Computed values

Formula  Symmetry  Case  Theory  Result
NaLiBa<sub>2</sub>F<sub>6</sub>  Fm-3m  -  HSE06 hybrid DFT  calculated energy band gap 8.48 eV
double perovskite Ca<sub>2</sub>ScSbO<sub>6</sub>  -  -  r2SCAN meta-GGA  ε<sub>∞</sub> 3.89; lowest optical phonon frequency ω<sub>opt</sub>(Γ) 115 cm^-1; highest Γ-point phonon frequency including LO–TO splitting 752 cm^-1; mean polar phonon frequency 212 cm^-1
CdGeSeBr<sub>2</sub>  Cmcm  -  r2SCAN meta-GGA  volumetric mass density 4.67 g cm⁻³; E<sub>compound</sub> − E<sub>competing</sub> phases 72 meV atom⁻¹; cohesive energy per atom 2.69 eV/atom
BeTiO3  R-3c  -  HSE06, of the electrons alone, at long wavelengths  birefringence δ 0.111; index of refraction (n) 2.247
Sc<sub>2</sub>Rh<sub>2</sub>IrZn  P-3m1  -  r2SCAN meta-GGA  calculated energy band gap 0.00 eV
Ba<sub>2</sub>AlSbO<sub>6</sub>  Fm-3m  -  DD-r2SCANH with spin-orbit coupling  excess of the smallest direct bandgap over the fundamental bandgap at the DD-r2SCANH level 0.00 eV
Nb<sub>2</sub>MoSi<sub>2</sub>  P4/mbm  -  r2SCAN meta-GGA  volumetric mass density 7.32 g cm⁻³; cohesive energy per atom 6.16 eV/atom; density of states at the Fermi level 0.54 per eV per atom
LuZn<sub>3</sub>  Pnma  -  r2SCAN meta-GGA  calculated energy band gap 0.00 eV
LiPt<sub>2</sub>B<sub>2</sub>  I4/mmm  wavelength: 633, thickness: 10  GGA-PBEsol  CIE 1976 a,b chroma 4; integrated solar absorptance A<sub>sol</sub> of an optically flat surface 50 %; luminous transmittance in daylight (10 nm film) 29 %; hyperbolic bandwidth 0.00 eV; polarised reflectance contrast ΔR at 633 nm 0 points
KGeI<sub>3</sub>  Pnma  -  r2SCAN, of the electrons alone, at long wavelengths  birefringence δ 0.282; index of refraction (n) 2.336
HoCuSnCl<sub>6</sub>  R3  -  r2SCAN meta-GGA  hydrostatic piezoelectric coefficient d<sub>h</sub> 34.1 pC/N; largest shear component of the piezoelectric tensor d<sub>ij</sub> 38.9 pC/N; highest piezoelectric coupling k² for thickness-shear vibration 7.7 %
KSnH<sub>3</sub>  Cm  -  at 0 K, r2SCAN+rVV10  maximum clamped Pockels coefficient r^S 12.66 pm/V; n³r^S in the optimum orientation 93.8 pm/V; largest clamped electro-optic figure of merit n³r/ε with ε along the field 13.64 pm/V